bare β-Ga2O3(010), etch step *OH + *OH → *O + H2O(g) (H2O forming from OH and a neighbouring OH; once the site has reacted with 2 HCl), 1.37 nm² cell by rev-vdW-DF2//r2SCAN+rVV10 (remark: not checked against measurements; other bonds change too; the initial surface may have a lower form; the surface is metastable, as it has a lower form) => reaction energy (to the separated products, at the best site found) 2.05 eV
metathesis reaction RuF5 + SiCl4 → RuClF4 + SiCl3F in the gas phase by PW6B95-D3(BJ)//ωB97X-D3(BJ) (remark: not checked against measurements) => ΔHr(T = 298 K) -117.5 kJ/mol
aqueous-phase [Y(H3SiO4)2(H2O)6]+, dodecahedral, singlet, ligand bound by 2 O, protonated at O ×6; ligand, in any protonation state: silicate by B3LYP-D4/C-PCM with no outer waters => O–H bond length of the H with the most positive partial charge 0.970 Å, zero point energy EZP 634.0 kJ/mol, coordination number of the Y center 8
H adatom on Rh(111) with a preadsorbed N,N′-dimethylacetamidinate coverage of 2.5 nm⁻², 1.57 nm² cell, Me-amd: N,N'-dimethylacetamidinate by optB88-vdW//rev-vdW-DF2 (remark: the same calculation in rev-vdW-DF2 missed its lab check on clean surfaces; the clean surface's cell may differ in width) => ΔE_ads relative to the clean surface (positive = weaker adsorption) 0.02 eV
adsorbate-free α-Al2O3(1-102), ordered monolayer of the carboxylic acid C13H26O2 (R-COOH → RCOO* + H*, R = dodecyl, H* on a surface anion) by BEEF-vdW on rev-vdW-DF2 geometries (remark: not checked against measurements; a small difference, which magnifies errors) => differential reaction energy per molecule from 2.74 to 4.11 molecules/nm² (negative = favorable) -3.3 eV
subsurface interstitial P under the Si/Ti-terminated C54-TiSi2(131) surface, axes a < b < c, 1.4 P atoms/nm², most stable site up to 2.15 Å deep by rev-vdW-DF2 (remark: this method missed its lab check on pure metals; a host atom moved far off its site; metastable, as a structure with a displaced host atom lies over 1 eV lower) => phosphorus absorption energy (gas reference: PH3 minus 3/2 H2, negative for exothermic uptake) 1.92 eV, E − E(P on surface) 3.71 eV
baddeleyite-type HfO2, pair made of a nitrogen substitutional on oxygen and a missing oxygen atom, on the O site with 3 Hf neighbours at a mean 2.08 Å and the O site with 3 Hf neighbours at a mean 2.08 Å, net spin 0 μB at charge +3 and 1 μB at charge +2, in a metastable form at charge +2 by HISS (remark: one charge is never the lowest (negative U); such barriers missed their lab check, and real ones can be far lower) => electron capture barrier Eb (classical, CCD, initial charge state q = +3) 0.23 eV, nonradiative electron capture barrier in the Marcus approximation, charge state +3 before capture 0.17 eV
In at the symmetric [1-100] tilt grain boundary with (11-24) boundary plane in hcp Ru, one solute atom per 0.65 nm² by DFT-PBEsol (remark: the same calculation in r2SCAN missed its lab check) => segregation energy at the most stable site, relative to a substitutional site in bulk Ru (negative = favorable segregation) -1.35 eV